Stillinger-Weber (force field) gives rhombohedral HgZn4SeTe4 in R3m, no. 160 a shear modulus (Hill average) of 20.15 GPa, a Young's modulus (Hill average) of 53.70 GPa, an elastic constant C11 of 78.03 GPa, an elastic constant C12 of 39.35 GPa, an elastic constant C13 of 39.28 GPa and an elastic constant C33 of 91.33 GPa.